Computed values

Task: estimate the one-shot HSE06 on r2SCAN+rVV10 orbitals and geometries result for a T-phase (P42/nmc) Hf0.5Zr0.5O2 (100) film with 8 layers of metal ions and vacuum on both sides (indexing cell 3.6 × 3.6 × 5.2 Å, alternate-plane Hf/Zr order, adsorbate per face: 3 O as peroxide per 37 Å²) (remark: not checked against measurements).
Answer: parent bulk phase energy with the monoclinic (P21/c) bulk set to zero 125.5 meV per cation